Calculated properties

Formula  Space group  Functional  Re εr at 633 nm wavelength  Imaginary part of the dielectric constant at a wavelength of 633 nm
tetragonal Nb₅GaB₂  #140  r²SCAN  3.6  24
tetragonal Ba₂PdPt₄Sb₃  #115  r²SCAN  2.9  13
orthorhombic Ca₅LaIn₆  #65  r²SCAN  -7.4  16
tetragonal AcNiSi₃  #107  r²SCAN  6.1  26
hexagonal YZr₂B₆  #191  r²SCAN  9.3  16
monoclinic Zr₄N₃  #12  r²SCAN  -0.09  17
La4Ni13C4  Cmmm  r²SCAN  2.0  19
Ca2MgZn  Cmcm  r²SCAN  -10  7.1